Q: What does harmonic transition-state theory on rev-vdW-DF2 give for the surface reaction HfHF_ads → HfH_ads + F_ads on HfN(100), Hf/N termination (remark: this method missed its lab check on barriers)?
A: The log10 k_fwd (s⁻¹) at 200 °C is -3.7, the log10 k_fwd (s⁻¹) at 300 °C is -0.8, the log10 k_fwd (s⁻¹) at 400 °C is 1.2 and the log10 k_b (s⁻¹ per site, unit coverages) at 300 °C is 6.5.

Task: estimate the harmonic transition-state theory on rev-vdW-DF2 result for the reaction NiO(tmeda)* → NiO* + tmeda* on Ni(111) (tmeda: tetramethylethylenediamine) (remark: this method missed its lab check on barriers; the saddle has no imaginary mode on a rigid slab; DFT didn't follow the whole path).
Answer: log10 k_fwd (s⁻¹) at 200 °C -2.6, log10 k_fwd (s⁻¹) at 300 °C 0.2, log10 k_fwd (s⁻¹) at 400 °C 2.2 and log10 k_b (s⁻¹ per site, unit coverages) at 300 °C 10.2